Crystal; Case; Method; Remark; Result
bare Si(100) slab with p(2×2) dimer buckling; "surface Si atom (bonded to H and 3 Si; 0.5 Å below the adsorbate-free surface's top heavy atom) beside intact adsorbed SiH3(NiPr2), adsorbed at an areal density of 0.85/nm²"; r²SCAN ΔSCF on r²SCAN+rVV10 geometries; "its lab check passed, but had no case like this; at best metastable, as a reacted form is lower"; "EB(Si 2p3/2) (adsorbate-free surface E_vac = 0, calibrated to one experimental line) 104.83 eV; Si 2p3/2 core-level shift with respect to the substrate line 0.58 eV; initial-state contribution to the Si 2p3/2 core-level shift relative to the substrate peak 0.55 eV; final-state term of ΔEB(Si 2p3/2) relative to the substrate peak 0.03 eV"
dried amorphous SiO2 substrate with exposed, strained silicon sites and 1.4 × 10¹⁴ free OH groups per cm²; Si atom (bonded to 3 C and N) of intact adsorbed trimethyl(pyrrolidino)silane, adsorbed at an areal density of 0.69/nm²; HSE06 ΔSCF on r²SCAN+rVV10 geometries; "its lab check passed, but had no case like this; one small patch, and a learned potential made the glass; the surface is metastable, as it has a lower form"; "EB(Si 2p3/2) (adsorbate-free surface E_vac = 0, calibrated to one experimental line) 107.28 eV; Si 2p3/2 core-level shift with respect to the substrate line -1.57 eV"